Calculated properties

Within PET-OMat-S (machine-learned potential), the (100) BeCd2SeTe2 surface (space group I-4m2, No. 119) (6.4 Å film) is found to have a surface formation energy of 0.27 J/m^2. As measured, Sn (phase not stated) has a work function of 4.4 eV (value at 0 K). the (101) bct tin surface (space group I4/mmm, No. 139) (15.4 Å film) was studied in r²SCAN+SOC, where its work function Φ equals 4.07 eV. the (100) Zr5Cu2Al surface (space group I4/mmm, No. 139) (10.7 Å film) was studied in GGA-PBEsol, where its work function Φ equals 3.76 eV. Within r²SCAN, Nb2V2W3 (space group Cm) (remark: doubtful: it includes the strain energy of another functional's geometry) is found to have an alloy formation enthalpy from the R-3m parent compounds V4W3 and Nb4W3 of 42.40 meV/atom. Within HSE, the (110) NbMo2 surface (space group I4/mmm, No. 139) (6.7 Å film) is found to have a density of electronic states g(E) within roughly 0.2 eV on either side of the Fermi level of 0.791 states/eV per atom. Na2HgSnSe4 (space group I-4, No. 82) was studied in r²SCAN+D3(BJ) (remark: doubtful: it includes the strain energy of another functional's geometry), where its formation energy from the elements equals -0.75 eV/atom. Within GGA-PBEsol, a La substitutional on Sr (La_Sr) in LiSr3IrO6 (space group R-3c, No. 167) (1 in 12) is found to have a density of electronic states g(E) within roughly 0.4 eV on either side of the Fermi level of 0.408 states/eV per atom, a spin polarization near EF of -48.68 %, a total magnetization of the cell of 6.956 μ_B and a max. atomic spin moment ms of 0.805 μ_B. Pd3Se4 (space group C2/m, No. 12) was studied in SG4 (remark: doubtful: it includes the strain energy of another functional's geometry), where its formation energy from the elements equals -0.31 eV/atom. the (001) TiTaSn surface (space group I4/mmm, No. 139) (14.6 Å film) was studied in GGA-PBEsol, where its work function Φ equals 4.07 eV. As substituting for O in reidite (ZrSiO4) (space group I41/a) (1 in 16) was studied in r²SCAN, where its total magnetization of the cell equals 1 μ_B and its max. atomic spin moment ms equals 0.332 μ_B. the (100) Pb7S3Se4 surface (space group C2/m, No. 12) (8.6 Å film) was studied in r²SCAN, where its ionisation energy equals 4.65 eV. Within r²SCAN, a neutral Pd vacancy (V_Pd) (site 1 of 3) in La2Pd4Al3Si (space group P-4m2, No. 115) (30-atom cell) is found to have a density of electronic states g(E) within roughly 0.4 eV on either side of the Fermi level of 0.548 states/eV per atom. Fe12CoNiPt2 (space group I4/mmm, No. 139) was studied in EAM (force field), where its bulk modulus B equals 201 GPa. Within AM05, a Cu substitutional on Zn (Cu_Zn) (next to 1 S and 3 Se) in MgZnSSe (space group Cm, No. 8) (1 in 8) (remark: doubtful: the moment doesn't fit the electron count, so bands are partly filled on this k-mesh) is found to have a total magnetization of the cell of 0.625 μ_B and a max. atomic spin moment ms of 0.202 μ_B. the (10-10) Nb2IrCo3 surface (space group P63/mmc, No. 194) (8.2 Å film) was studied in SG4, where its density of electronic states g(E) within roughly 0.2 eV on either side of the Fermi level equals 1.295 states/eV per atom. The (101) surface of Y5Ag (space group P4/mmm) (13.6 Å film) was studied in BLYP (remark: doubtful: it includes the strain energy of another functional's geometry), where its surface formation energy equals 0.92 J/m^2. Within HSE, a neutral Se vacancy (V_Se) in Cd4S3Se (space group P-4m2, No. 115) (32-atom cell, from the pure elements) (remark: doubtful: it includes the strain energy of another functional's geometry) is found to have a defect formation energy of 3.04 eV. Within GGA-PBEsol, a Gd substitutional on W (Gd_W) in scheelite-type barium tungstate (1 in 4) is found to have a c-axis length of 12.53 Å, a doped-site bond distance d_avg, averaged over the 4 nearest neighbours of 2.168 Å and a ΔV_atom/V_atom of 0.576 %. the (100) Ba6PdAg5 surface (space group Cmmm, No. 65) (8.4 Å film) was studied in N12 (remark: doubtful: it includes the strain energy of another functional's geometry), where its surface formation energy equals 0.43 J/m^2. Within SCAN+rVV10, the (11-20) Sc3Sb2S surface (space group P-3m1, No. 164) (7.8 Å film) is found to have a work function Φ of 3.98 eV. the (110) HfV2O6 surface (space group C2/m, No. 12) (12.9 Å film) was studied in HISS, where its conduction band minimum below the vacuum level equals 3.78 eV. CsCuSe (space group Cmcm, No. 63) was studied in LDA (remark: doubtful: it includes the strain energy of another functional's geometry), where its formation energy from the elements equals -0.65 eV/atom. Y substituting for Ba (site 1 of 2) in Ba3ScIr2O9 (space group P-3m1) (1 in 6) was studied in MS-PBEl (remark: doubtful: it includes the strain energy of another functional's geometry), where its substitutional energy equals -1.35 eV. A Hg substitutional on Ga (Hg_Ga) in Ti6Ga2N (space group P4/mmm, No. 123) (1 in 8) was studied in r²SCAN+SOC, where its substitutional energy equals 0.41 eV.